DFT results

GeO (germanium monoxide) (Pmn21) / r2SCAN + SOC / SOC-induced valence-band spin splitting 3 meV / CB spin splitting 26 meV
beta-BBO / r2SCAN + SOC / SOC-induced valence-band spin splitting 0.00 meV / CB spin splitting 0.00 meV
Ba2 Bi1 O11 V3 (P21/c) / r2SCAN + SOC / SOC-induced valence-band spin splitting 0.00 meV / spin-splitting parameter α of the valence band 0.00 eV Å / CB spin splitting 0.00 meV / conduction-band spin-splitting coefficient α 0.00 eV Å
Ir1 Na4 O6 Sb1 (C2) / r2SCAN + SOC / SOC-induced valence-band spin splitting 190 meV / CB spin splitting 0.00 meV
Ag2 O12 Sr1 V4 (P4/nbm) / r2SCAN + SOC / SOC-induced valence-band spin splitting 0.00 meV / spin-splitting parameter α of the valence band 0.00 eV Å / CB spin splitting 0.00 meV / conduction-band spin-splitting coefficient α 0.00 eV Å
Al2 S5 Zn2 (P21) / r2SCAN + SOC / SOC-induced valence-band spin splitting 0.00 meV / CB spin splitting 0.00 meV
Pb6LaO7Br (Cmcm) / r2SCAN + SOC / SOC-induced valence-band spin splitting 0.00 meV / spin-splitting parameter α of the valence band 0.00 eV Å / CB spin splitting 0.00 meV / conduction-band spin-splitting coefficient α 0.00 eV Å
Ag1 Cl5 K1 La1 (C2/c) / r2SCAN + SOC / SOC-induced valence-band spin splitting 0.00 meV / spin-splitting parameter α of the valence band 0.00 eV Å / CB spin splitting 0.00 meV / conduction-band spin-splitting coefficient α 0.00 eV Å
Ba1 Ga1 La1 Se4 (P21/m) / r2SCAN + SOC / SOC-induced valence-band spin splitting 0.00 meV / spin-splitting parameter α of the valence band 0.00 eV Å / CB spin splitting 0.00 meV / conduction-band spin-splitting coefficient α 0.00 eV Å
Np1 O6 Sc1 Zn1 (P-31c) / r2SCAN + SOC / SOC-induced valence-band spin splitting 0.00 meV / spin-splitting parameter α of the valence band 0.00 eV Å / CB spin splitting 0.00 meV / conduction-band spin-splitting coefficient α 0.00 eV Å
Cl6 Na1 Rb2 Tl1 (P21/c) / r2SCAN + SOC / SOC-induced valence-band spin splitting 0.00 meV / spin-splitting parameter α of the valence band 0.00 eV Å / CB spin splitting 0.00 meV / conduction-band spin-splitting coefficient α 0.00 eV Å
O25 P1 V9 (I-4) / r2SCAN + SOC / SOC-induced valence-band spin splitting 1 meV / CB spin splitting 0.00 meV